When cobalt-site iridium in Sc4CoAl3 (P4/mmm, tetragonal) (site fraction 1/4) is calculated with PBEsol, the density of states within about 0.4 eV of the Fermi level is 0.501 states/eV per atom, the spin polarisation near the Fermi level is 2.87 %, the net spin moment of the cell is 2.196 μB and the largest spin moment on one atom is 0.918 μB.
When gallium-site tin in Ca2Cu3Ga2 (C2/m, monoclinic) (site fraction 1/8) is calculated with r²SCAN+SOC, the density of states within about 0.4 eV of the Fermi level is 0.417 states/eV per atom.
When ZrSiSe4 (I41/a) is calculated with PBEsol, the density of states within about 0.4 eV of the Fermi level is 0.198 states/eV per atom.
We ran r2SCAN on a neutral missing zinc atom (site 1 of 2) in ZrPt5Zn4 (P4/mmm, tetragonal) (calculated in a cell of 40 atoms) and found that its density of states within about 0.4 eV of the Fermi level is 0.359 states/eV per atom.
When aluminum-site gallium (next to 2 Al, 4 B and 8 Ru) in Ru4Al3B2 (P4/mmm, tetragonal) (site fraction 1/12) is calculated with HSE06, the density of states within about 0.4 eV of the Fermi level is 0.158 states/eV per atom.
We ran r²SCAN-L on a neutral Ir vacancy (site 2 of 3) in Y2Ir4GeSi3 (P-4m2) (30-atom cell) and found that its density of states within about 0.4 eV of the Fermi level is 0.488 states/eV per atom.
When a neutral B interstitial in YCuSi (Pmmm) (24-atom cell) is calculated with HSE06, the density of states within about 0.4 eV of the Fermi level is 0.366 states/eV per atom.
When Au substituting for Pt (site 2 of 5) in Pt12GaSn3 (P4/mmm) (1 in 24) is calculated with TM, the density of states within about 0.4 eV of the Fermi level is 0.346 states/eV per atom.
When a neutral Cu-on-Si antisite (site 1 of 4) in La2NiCuSi4 (Amm2) (32-atom cell) is calculated with HSE06, the density of states within about 0.4 eV of the Fermi level is 0.282 states/eV per atom.
When a neutral missing platinum atom in La4PtZn3 (P4/mmm, tetragonal) (calculated in a cell of 32 atoms) is calculated with HSE03, the density of states within about 0.4 eV of the Fermi level is 0.808 states/eV per atom.
We ran HSE06 on neutral oxygen at an interstitial site in Ta2VW3 (P4/mmm, tetragonal) (calculated in a cell of 24 atoms) and found that its density of states within about 0.4 eV of the Fermi level is 0.485 states/eV per atom.
When aluminum-site cadmium (next to 6 Al, 3 Co, 2 Rh and 3 Ru) in RuRhCoAl3 (P3m1, trigonal) (site fraction 1/18) is calculated with r2SCAN, the density of states within about 0.4 eV of the Fermi level is 0.295 states/eV per atom.
When Si substituting for Al in ScCu4Al (F-43m) (1 in 4) is calculated with SOGGA, the density of states within about 0.4 eV of the Fermi level is 0.274 states/eV per atom.
When Si substituting for C in HfNb3CN2 (C2) (1 in 5) is calculated with r²SCAN+SOC, the density of states within about 0.4 eV of the Fermi level is 0.395 states/eV per atom.
We ran LDA on cobalt-site iridium (next to 8 Fe and 4 Pt) in Fe6Co3Pt4Ni3 (Cmmm, orthorhombic) (site fraction 1/6) and found that its density of states within about 0.4 eV of the Fermi level is 0.969 states/eV per atom, its spin polarisation near the Fermi level is -39.55 %, its net spin moment of the cell is 49.23 μB and its largest spin moment on one atom is 2.781 μB.
We ran HSE06 on carbon-site boron (site 1 of 5) in Ta4V5WC5 (P3m1, trigonal) (B doping level: 20%) and found that its density of states within about 0.4 eV of the Fermi level is 0.307 states/eV per atom.
We ran r2SCAN on Pt substituting for Ta (site 3 of 3) in TaSe2 (P-6m2) (25% Pt) and found that its density of states within about 0.4 eV of the Fermi level is 0.605 states/eV per atom.
We ran PBEsol on Sc3TaCo4 (P4/mmm, tetragonal) (remark: doubtful) and found that its density of states within about 0.4 eV of the Fermi level is 0.729 states/eV per atom.
When Pb substituting for Al (site 5 of 5) in Ag3Al5 (P4mm) (1 in 20) is calculated with HSE06, the density of states within about 0.4 eV of the Fermi level is 0.286 states/eV per atom.
When a neutral Zr vacancy (site 3 of 5) in Hf2Zr5C3N4 (Cm) (42-atom cell) is calculated with HSE06, the density of states within about 0.4 eV of the Fermi level is 0.181 states/eV per atom.
When a neutral missing molybdenum atom (site 2 of 3) in VMo3Ga2C2 (P3m1, trigonal) (calculated in a cell of 32 atoms) is calculated with HSE06 (remark: doubtful: the average over energy may be far from the value at the Fermi level itself, and can even change the other way), the density of states within about 0.4 eV of the Fermi level is 0.419 states/eV per atom.
We ran r2SCAN on carbon-site boron in Cs2MnFeC6N6 (I4/mmm, tetragonal) (site fraction 1/12) and found that its density of states within about 0.4 eV of the Fermi level is 0.129 states/eV per atom, its spin polarisation near the Fermi level is -97.58 %, its net spin moment of the cell is 3 μB and its largest spin moment on one atom is 1.702 μB.
We ran optB88-vdW on Ca2Ag3AlSn4 (P-4m2, tetragonal) and found that its density of states within about 0.4 eV of the Fermi level is 0.230 states/eV per atom.
We ran HSE03 on a neutral native germanium interstitial in La3AgAl3Ge2 (P31m, trigonal) (calculated in a cell of 27 atoms) and found that its density of states within about 0.4 eV of the Fermi level is 0.353 states/eV per atom.